Calculated properties

Li₆NP (P6̄m2), 1 + 1 superlattice; HSE06; energy of formation: -0.48 eV per atom
AlGaRu₃W (I4/mmm); HSE06; energy of formation: -0.52 eV per atom
CSi3Ge4 (P3m1); PBEsol+SOC (remark: doubtful: it includes the strain energy of another functional's geometry); energy of formation: 0.29 eV per atom
Na2Al2S3Se (C2); SCAN (remark: doubtful: it includes the strain energy of another functional's geometry); energy of formation: -1.40 eV per atom
Fe2Co3Si (P-3m1); HSE06; energy of formation: -0.51 eV per atom
Cu₅Pt₂Rh (I4/mmm); PBEsol; energy of formation: -0.05 eV per atom
Ti2VW (Fm-3m); PET-OMat-S (machine-learned potential); energy of formation: 0.09 eV per atom
CdSe₄TeZn₄ (Imm2); r2SCAN+rVV10; energy of formation: -0.73 eV per atom
MgPb₃Se₄ (R3̄m); PET-MAD-S 1.6 (machine-learned potential); energy of formation: -0.85 eV per atom
N₂ScY (Cmmm); PBEsol; energy of formation: -1.92 eV per atom
LaPtSn₃ (I4mm); HSE06; energy of formation: -0.75 eV per atom
Cl₆InSb (P312); vdW-DF-cx; energy of formation: -1.20 eV per atom
dizinc titanate (Imma); PBEsol; energy of formation: -2.15 eV per atom [measured: Zn2TiO4 (Fd-3m): formation enthalpy = -1650 kJ/mol, or -2.4426 eV/atom (298 K)]
CrNb₅ (Cmmm); PBEsol; energy of formation: 0.06 eV per atom
Fe₂HfPd₉ (P3̄m1); r2SCAN (remark: not the ground state); energy of formation: -0.39 eV per atom
Rh₃Zn (I4/mmm); PET-OMAD-S (machine-learned potential); energy of formation: -0.17 eV per atom
Si₃Sn₂ (R3m); PBEsol; energy of formation: 0.14 eV per atom
AlO₆V₃ (R3); r2SCAN (remark: not the ground state); energy of formation: -2.78 eV per atom
CdMgZn₂Zr₂ (Imma); LDA (remark: doubtful: it includes the strain energy of another functional's geometry); energy of formation: -0.14 eV per atom
GaAl3B2Sb6 (P3m1); PBEsol; energy of formation: 0.20 eV per atom
AgBaGeIn₂ (Imm2); PET-OMat-S (machine-learned potential); energy of formation: -0.35 eV per atom
S₃Se₃Sr₂ (P1); PBEsol; energy of formation: -1.04 eV per atom
AuBaGa₃ (I4mm); HSE06; energy of formation: -0.55 eV per atom
CGeSn₆ (P3m1); HSE06; energy of formation: 0.52 eV per atom
HfO₈Si₂Sn (C2/m); WC (remark: doubtful: it includes the strain energy of another functional's geometry); energy of formation: -2.54 eV per atom
Be₃S₅SeZn₃ (P3m1); r2SCAN+D3(BJ) (remark: doubtful: it includes the strain energy of another functional's geometry); energy of formation: -1.04 eV per atom
La2SH4 (R-3m); LDA; energy of formation: -1.19 eV per atom
Cd₂CsP₂Rb (P4mm); r2SCAN; energy of formation: -0.46 eV per atom
CaSb2HfO6 (R3); TM; energy of formation: -2.38 eV per atom
A15 V3Ge (Pm-3n); AM05; energy of formation: -0.40 eV per atom [measured: formation enthalpy = -141.2 kJ/mol (cubic, 298 K)]
NbTiC (Pmmn); r2SCAN+rVV10 (remark: doubtful: it includes the strain energy of another functional's geometry); energy of formation: -0.63 eV per atom
MoPtTe₄ (P6̄m2); PET-MAD-S 1.6 (machine-learned potential) (remark: doubtful: it includes the strain energy of another functional's geometry); energy of formation: -0.19 eV per atom